Formula, Symmetry, Case, Functional, Remark, Result, expt.
RuFeTe2Se2, "P2/m, No. 10", "(100) biaxial strain, ε = +1.5%", revPBE, doubtful, atomic volume 20.9 Å³ per atom, -
Au2In5, "I4/mmm, No. 139", under an applied pressure of 8 GPa, DFT-PBE, -, density of states within about 0.2 eV of the Fermi energy 0.421 states/eV per atom, -
KLaZr2O6, "Pmm2, No. 25", -, DFT-PBE, -, ΔHf -3.22 eV atom⁻¹, -
Sr5NiSn3O12, P31m, -, DFT-r2SCAN, -, magnetic moment per atom 0.10 μB/atom, -
alpha-cristobalite silica, "P41212, No. 92", -, WC, doubtful: it includes the strain energy of another functional's geometry, ΔHf -2.77 eV atom⁻¹, "formation enthalpy -909 kJ/mol (α-cristobalite, 298 K)"
niobium nitride, "P63mc, No. 186", -, SCAN, -, density of states within about 0.2 eV of the Fermi energy 0.251 states/eV per atom; Fermi velocity averaged over the Fermi surface 3.248 10⁵ m/s, -
Ti4WN5, "Immm, No. 71", -, SevenNet-0 (machine-learned potential), without LO-TO splitting, highest phonon wavenumber at q = 0 (without LO–TO splitting) 541 cm-1, -
WNbO4, "Cmmm, No. 65", under an applied pressure of 4 GPa, DFT-PBE, -, atomic volume 11.5 Å³ per atom, -
hafnium silicate, "Fmmm, No. 69", -1.6% uniaxial deformation along [010], DFT-r2SCAN, -, longest Hf bond length in the first coordination shell 1.935 Å; average strain perpendicular to the loading direction 0.641 %, -
Sr2ZrHfO6, Fm-3m, -, DFT-PBE, doubtful: it includes the strain energy of another functional's geometry, ΔHf -3.34 eV atom⁻¹, -
α-MoSi2, I4/mmm, "+2.4% uniaxial strain along [001], other dimensions held", DFT-PBE, -, calculated band gap Eg 0.00 eV, -
ZnGaPS, "R3m, No. 160", "(0001) biaxial strain, ε = -1.5%", DFT (LDA), -, atomic volume 18.9 Å³ per atom, -
CdZnS2, "P3m1, No. 156", "P3m1 configuration, 12% heteroatomic pairs", DFT-PBEsol, doubtful: it includes the strain energy of another functional's geometry, "E − E(P3m1 order, 25% unlike pairs) -0.032 meV atom⁻¹", -
Ge2As2Te5, "P-3m1, No. 164", -, DFT (LDA), "doubtful: the k-points may have missed a band edge, or a crossing of bands", calculated band gap Eg 0.32 eV, -
MnFe2Pd4Ni5, "P4mm, No. 99", "(110) biaxial strain, ε = -2.4%", DFT-PBEsol, -, unit-cell edge length a 3.709 Å; lattice parameter c 10.43 Å; D_calc 10.26 g/cm³; average nearest-neighbor distance 2.492 Å; shortest Fe nearest-neighbour distance 2.399 Å; longest Fe bond length in the first coordination shell 2.683 Å, -
PbCdSeTe, "R3m, No. 160", -, DFT-r2SCAN, -, hole effective mass (harmonic mean over directions) 0.475 m₀, -
Hf2Ta3N5, "R-3m, No. 166", -, DFT-PBEsol, -, D_calc 14.91 g/cm³; average nearest-neighbor distance 2.202 Å; unit-cell edge length a 3.128 Å; lattice parameter c 38.24 Å; average distance from the Ta site to its 6 nearest neighbors 2.194 Å, -
Sc2InAlO6, R3, -, DFT-PBE, -, bulk modulus B 176 GPa, -
BeBrCl, Ima2, -2% uniaxial strain along [001], PBE+D3(BJ), -, calculated direct band gap 5.854 eV, -
thortveitite-type yttrium pyrosilicate, -, +1.5% uniaxial deformation along [010], r2SCAN+D3(BJ), -, total energy per atom referenced to zero strain 0.978 meV atom⁻¹; axial stress under uniaxial loading (tensile positive) 1.632 GPa, -
MgNb2O6, Cmmm, -, DFT-PBE, doubtful: it includes the strain energy of another functional's geometry, energy relative to the ordered P42/mnm structure 32.23 meV atom⁻¹, -
NbCu, "P4/nmm, No. 129", -, PET-MAD-S 1.6 (machine-learned potential), without LO-TO splitting, highest phonon wavenumber at q = 0 (without LO–TO splitting) 227 cm-1, -
wurtzite AlSb, P63mc, -, DFT (LDA), -, bulk modulus B 56 GPa, "AlSb (zincblende, F-43m): bulk modulus 58.2 GPa"
Ga5AlP4As2, "P3m1, No. 156", +1.6% uniaxial deformation along [11-20], DFT-PBE, -, unit-cell edge length a 3.950 Å; lattice parameter c 19.60 Å; D_calc 4.030 g/cm³; average nearest-neighbor distance 2.376 Å; shortest Al nearest-neighbour distance 2.421 Å; longest Al bond length in the first coordination shell 2.533 Å, -